Calculated properties

- ThNi2P2 in P4/nmm: PBEsol volume per atom 14.7 Å³/atom
- orthorhombic BaZrGe2O7 in Imma, No. 74: PBE volume per atom 12.3 Å³/atom
- orthorhombic NbCoCu in Imma, No. 74, -2.4% [001] uniaxial strain: PBEsol volume per atom 12.7 Å³/atom
- orthorhombic TaWZr2Si4 in Pmmm, No. 47, under an applied pressure of 2.5 GPa: PBEsol volume per atom 15.8 Å³/atom